{"formula": "α-tungsten(VI) oxide(001) surface", "sg": "P4/nmm, no. 129", "xc": "r2SCAN+rVV10", "surface energy σ [J m-2]": 0.5}
{"formula": "Ca1 Pt2 Si2(112) surface", "sg": "I4/mmm, no. 139", "xc": "r²SCAN", "surface energy σ [J m-2]": 1.2}
{"formula": "Co2 Fe1 Sc1(311) surface", "sg": "Fm-3m, no. 225", "xc": "r²SCAN", "surface energy σ [J m-2]": 2.1}
{"formula": "Ca4 Li1 Na1 O2 Sb2(101) surface", "sg": "P4/mmm, no. 123", "xc": "r2SCAN+rVV10", "surface energy σ [J m-2]": 1.1}